DFT results

crystal, symmetry, system, theory, remark, result
Hf3Se5S, "P31m, trigonal", -, PBE+D3(BJ), -, heat of formation -1.39 eV atom⁻¹
CoPtAl2 (110), "P4/mmm, tetragonal", thickness t = 4.2 Å, GGA-PBE, -, surface formation energy 1.55 J m⁻²
TaVO5 (010), "P21/m, monoclinic", thickness t = 5.6 Å, PET-MAD-S 1.6 (machine-learned potential), -, surface formation energy 0.57 J m⁻²
IrPtAl2, "P4/mmm, tetragonal", -, PW91, -, density of states within about 0.4 eV of the Fermi energy 0.243 states/eV per atom
strontium sulfide, -, "slab cut parallel to the (001) plane, ~12 Å thick, outermost Sr replaced by Mg", revPBE, -, calculated VBM–CBM gap 1.89 eV
yttrium nickel borocarbide, "I4/mmm, tetragonal", -, rev-vdW-DF2, -, density of states within about 0.4 eV of the Fermi energy 0.391 states/eV per atom
NiIn4, "Ccce, orthorhombic", -, MACE-MPA-0 (machine-learned potential), -, heat of formation -0.04 eV atom⁻¹
ordered Sn0.125Si0.875C, "F-43m, cubic", -, RPBE, -, electron effective mass m* 0.37 m_0
TiW2NbO8, "Pmmm, orthorhombic", -, GGA-PBE, -, density of states within about 0.4 eV of the Fermi energy 0.515 states/eV per atom
Heusler MnCo2Si, Fm-3m, "(110) surface, 5.9 Å film", GGA-PBEsol, -, surface formation energy 2.49 J m⁻²
CoNiAsP, "Pmm2, orthorhombic", -, DFT-LDA, -, cell volume per atom 12.4 A^3/atom
PbSnI4, R-3m, "Te substituting for I (next to 3 Pb), 25% Te", PBE+D3(BJ), -, a-axis lattice constant 4.373 Å; c-axis lattice parameter 41.59 Å; avg. dopant–NN distance (3 neighbors) 3.044 Å; ΔV/V (per-atom volumes) -6.954 %
CoNiSi4, "P4/mmm, tetragonal", "neutral cobalt vacancy (V_Co), calculated in a cell of 24 atoms", r²SCAN, -, mean outward displacement of first-shell atoms from the defect site -0.011 Å; greatest distance moved by any host atom 0.221 Å
NiIn2 (101), "I4/mcm, tetragonal", thickness t = 4.2 Å, GGA-PBE, -, average nearest-neighbor distance ⟨dNN⟩ 2.636 Å; slab thickness d between the centres of the outermost atoms 2.462 Å; minimum interatomic distance 2.553 Å
ordered PtS0.5Se1.5, "Pm, monoclinic", "2D sheet, 1-layer-thick film", GGA-PBE, doubtful, E_vac − E_CBM 4.57 eV
FeCoPtNi, "P2/m, monoclinic", -, SevenNet-l3i5 (machine-learned potential), -, bulk modulus B 197 GPa
rock-salt silicon carbide, -, "aluminum substituting for silicon (Al_Si), doped with 6.25% aluminum", r²SCAN, -, a-axis lattice constant 4.036 Å; avg. dopant–NN distance (6 neighbors) 2.079 Å; ΔV/V (per-atom volumes) 0.507 %
Hf2TaNbTi4O16, "Imm2, orthorhombic", -, GGA-PBEsol, doubtful, density of states within about 0.4 eV of the Fermi energy 0.322 states/eV per atom; spin polarisation of the electronic states near the Fermi level 46.85 %
ordered In0.75Ga0.25N, "P3m1, trigonal", "tin substituting for gallium (Sn_Ga), 1 out of 4", GGA-PBEsol, -, substitution energy 1.05 eV
NbSi3C4, "P3m1, trigonal", -, r2SCAN+rVV10, -, density of states within about 0.4 eV of the Fermi energy 0.286 states/eV per atom
Mo2WTe6, -, sheet, LAK, -, E_vac − E_CBM 3.46 eV
FePtGa2 (110), "P4/mmm, tetragonal", thickness t = 4.2 Å, PW91, doubtful, WF 4.60 eV
Cu2Sb, P4/nmm, -, PBE+D3(BJ), -, density of states within about 0.2 eV of the Fermi energy 0.315 states/eV per atom
BaAl2Te4 (100), "I422, tetragonal", thickness t = 16.9 Å, PBE+D4, -, ionization potential (IP) 5.37 eV
α-quartz germanium dioxide, "P3121, trigonal", -, GGA-PBEsol, doubtful, average nearest-neighbor distance ⟨dNN⟩ 1.769 Å; minimum interatomic distance 1.769 Å
diamond-cubic germanium (001), "Fd-3m, cubic", H-terminated 21.3 Å slab, GGA-PBEsol, -, nucleus-to-nucleus film thickness excluding hydrogen atoms 19.79 Å; closest contact distance among atoms other than hydrogen 2.442 Å
Ca2NCl, P-3m1, "(11-20) surface, 7.2 Å film", GGA-PBEsol, -, calculated direct band gap 1.339 eV
Al7Te10, "R32, rhombohedral", "neutral aluminum vacancy (V_Al) (site 1 of 3), supercell of 34 atoms, under tellurium-rich conditions", PET-MAD-S 1.6 (machine-learned potential), -, energy of formation 0.80 eV
α-lead(II) oxide, "P4/nmm, tetragonal", "2D sheet, 4-layer", GGA-PBE, -, E_vac − E_CBM 2.60 eV
tetratantalum hafnium pentacarbide, "C2/m, monoclinic", "neutral carbon vacancy (V_C) (next to 6 Ta), supercell size: 30 atoms, reference: pure elements", GGA-PBEsol, -, energy of formation 0.56 eV
titanium disulfide, "P63/mmc, hexagonal", "2D sheet, 1-layer-thick film", DFT-LDA, -, ionization potential (IP) 6.82 eV
TiPtSe3Te, -, sheet, GGA-PBE, -, density of states within about 0.4 eV of the Fermi energy 0.232 states/eV per atom